{"formula": "CoAlF6", "sg": "R-3", "case": "(10-10) surface, 4.3 Å film", "xc": "DFT-r2SCAN", "remark": "doubtful: the cells may differ in a second way, such as a distortion that only some of them made, so their differences needn't come from the stated change", "ionization potential (IP) [eV]": 9.38}
{"formula": "ZrPt4S5Se5", "sg": "Cm, no. 8", "case": "two-dimensional crystal, 1 monolayer", "xc": "SCAN+rVV10", "remark": "doubtful", "ionization potential (IP) [eV]": 5.97}
{"formula": "K2Pd3Te4", "sg": "Fmmm, no. 69", "case": "(001) facet, film thickness 13.5 Å", "xc": "DFT (LDA)", "ionization potential (IP) [eV]": 3.76}
{"formula": "LaLuO3", "sg": "P3m1, no. 156", "case": "(11-20) facet, film thickness 7.5 Å", "xc": "DFT (LDA)", "ionization potential (IP) [eV]": 4.49}